hexagonal Ga₅C₃N (P6₃mc)
functional: PET-MAD-S 1.6 (machine-learned potential)
remark: without LO-TO splitting
top optical phonon: 714 cm-1

tetragonal intermetallic VPd₂Ag (P4/mmm)
functional: DFT (PBEsol)
remark: without LO-TO splitting
top optical phonon: 276 cm-1

rhombohedral intermetallic Y₂ZnPt₃ (R3̄m), using the Y₂ZnNi₃ cell parameters
functional: DFT (PBEsol)
remark: without LO-TO splitting
top optical phonon: 340 cm-1

trigonal In₃Al₃P₅Sb (P3m1)
functional: r2SCAN meta-GGA
remark: without LO-TO splitting
top optical phonon: 443 cm-1